DFT results

| Formula | Space group | Case | Theory | Remark | Highest zone-center phonon frequency [cm⁻¹] | experiment |
|---|---|---|---|---|---|---|
| BiNa2Cs | R-3m | - | DFT (PBEsol) | without LO-TO splitting | 164 | - |
| ordered Ba0.5Sr0.5Al2S2Se2 | C222 | - | r2SCAN meta-GGA | without LO-TO splitting | 484 | - |
| Zn3Al | C2/m | +1% biaxial strain in the (010) plane | SevenNet-0 (machine-learned potential) | without LO-TO splitting | 193 | - |
| ordered GaTe0.25Se0.5S0.25 | Pm | - | MACE-MPA-0+D3(BJ) (machine-learned potential) | without LO-TO splitting | 298 | - |
| Y6TeO12 | R-3 | - | HSE06 hybrid DFT | without LO-TO splitting | 723 | - |
| Hf2V3Cr | R-3m | - | MACE-MPA-0 (machine-learned potential) | doubtful: it relaxed to a cell whose proportions differ from the given one's by over 8%; without LO-TO splitting | 214 | - |
| HgMg2SeTe2 | Cm | in the Cd2HgSeTe2 lattice | DFT (PBEsol) | without LO-TO splitting | 263 | - |
| TlKS5 | Cm | in the RbTlS5 lattice | r2SCAN meta-GGA | without LO-TO splitting | 495 | - |
| Cd2Fe | Cmcm | in the FeZn2 lattice | r2SCAN meta-GGA | without LO-TO splitting | 335 | - |
| NaMoAl2F6 | Fm-3m | on the lattice of NaMoTl2F6 | HISS | without LO-TO splitting | 538 | - |
| Sr3Ca3SnS8 | R-3m | +3% uniaxial strain along [11-20] | r2SCAN meta-GGA | without LO-TO splitting | 272 | - |
| La4Se3SCl4 | Pm | - | DFT (PBEsol) | without LO-TO splitting | 246 | - |
| Pt8Ag | I4/mmm | - | PET-OMat-S (machine-learned potential) | without LO-TO splitting | 179 | - |
| InCuZr | F-43m | in the ZrAuIn lattice | HSE06 hybrid DFT | without LO-TO splitting | 174 | - |
| SrAs | Immm | - | r2SCAN meta-GGA | without LO-TO splitting | 252 | - |
| TiAl3-type InPd3 | I4/mmm | under biaxial strain of +1% in the (110) plane | PET-OMAD-S (machine-learned potential) | without LO-TO splitting | 197 | - |
| RhSrSi6 | P4/mmm | - | DFT (PBEsol) | without LO-TO splitting | 447 | - |
| Cs2SeCl4Br2 | I4/mmm | under biaxial strain of +1.5% in the (001) plane | DFT (PBEsol) | without LO-TO splitting | 261 | - |
| dihafnium silicide | I4/mcm | - | DFT (PBEsol) | without LO-TO splitting | 353 | - |
| TiWAl | P63/mmc | - | DFT (PBEsol) | without LO-TO splitting | 389 | - |
| Ta5TiC3 | R3 | - | SevenNet-0 (machine-learned potential) | without LO-TO splitting | 625 | - |
| β-beryllium oxide | - | under uniaxial strain of +2% in the [110] direction | DFT-LDA | without LO-TO splitting | 985 | unstrained BeO (bromellite, P63mc): highest zone-centre phonon 1097 cm⁻¹ (Raman) |
| dicobalt silicide | P-62m | - | HSE06 hybrid DFT | without LO-TO splitting | 521 | - |
| Al3CuNiZnY3 | P-6 | - | DFT (PBEsol) | without LO-TO splitting | 292 | - |